DFT results

MACE-MPA-0 (machine-learned potential) run on Al₈C₄S₃O (R3m, No. 160) finished: elastic Debye temperature = 585.8 K
MACE-MPA-0+D3(BJ) (machine-learned potential) run on LaLuY₂O₆ (Cm, No. 8) finished: elastic Debye temperature = 359.2 K
MACE-MPA-0 (machine-learned potential) run on HfSnS₄ (Imma, No. 74) finished: elastic Debye temperature = 252.4 K
SevenNet-0 (machine-learned potential) run on GaTaO₄ (Cmc2₁, No. 36) finished: elastic Debye temperature = 374.9 K
SevenNet-l3i5 (machine-learned potential) run on K₂NaSbS₄ (I4̄2m, No. 121) finished: elastic Debye temperature = 127.7 K
PBE run on AlIn3P2AsSb (Pmm2) (remark: doubtful) finished: elastic Debye temperature = 268.1 K
PBEsol run on CsRbS₃ (Cmc2₁, No. 36) finished: elastic Debye temperature = 162.3 K
SevenNet-0 (machine-learned potential) run on Al₃Zn (P6₃/mmc, No. 194) finished: elastic Debye temperature = 256.9 K
PET-MAD-S 1.6 (machine-learned potential) run on ordered In₀.₄Ga₀.₆P (Cm, No. 8) finished: elastic Debye temperature = 361.3 K
PET-OMAD-S (machine-learned potential) run on In₄GaAlAs₆ (Cm, No. 8) finished: elastic Debye temperature = 255.8 K
PET-MAD-S 1.6 (machine-learned potential) run on Na₉SbP₂ (Immm, No. 71) finished: elastic Debye temperature = 299.9 K
MACE-MPA-0 (machine-learned potential) run on LaScAlGaO₆ (R3, No. 146) finished: elastic Debye temperature = 577.3 K
SevenNet-0 (machine-learned potential) run on La₃Y₃Nb₂O₁₄ (Pm, No. 6) finished: elastic Debye temperature = 456.2 K
PET-OMat-S (machine-learned potential) run on Ti₁₂BCSi₄ (P6̄2m, No. 189) finished: elastic Debye temperature = 616.3 K
r2SCAN run on ordered Ge₀.₃₇₅Si₀.₆₂₅ (Amm2, No. 38) finished: elastic Debye temperature = 510.1 K
PET-MAD-S 1.6+D3(BJ) (machine-learned potential) run on In₃P₂As (Cm, No. 8) finished: elastic Debye temperature = 266.0 K
PBEsol run on Sc₂GeSiO₇ (Cm, No. 8) finished: elastic Debye temperature = 574.1 K
PBEsol run on In₂GaSb₃ (Imm2, No. 44) finished: elastic Debye temperature = 210.4 K
PET-OMAD-S (machine-learned potential) run on ZrTaC₂ (P4/mmm, No. 123) finished: elastic Debye temperature = 570.7 K
PET-OMat-S (machine-learned potential) run on LiCo₃Fe₃SiGe₃ (R3m, No. 160) finished: elastic Debye temperature = 458.7 K
PBEsol run on HfCo₂Si (P4/mmm, No. 123) finished: elastic Debye temperature = 391.9 K
PET-OMat-S (machine-learned potential) run on Ga₄PAsSb₂ (Cm, No. 8) finished: elastic Debye temperature = 292.9 K
r2SCAN+rVV10 run on YSc₂AlO₆ (R3, No. 146) finished: elastic Debye temperature = 647.9 K
PET-OMat-S (machine-learned potential) run on Cs₂PbSnI₃Cl₃ (Pmmm, No. 47) finished: elastic Debye temperature = 128.8 K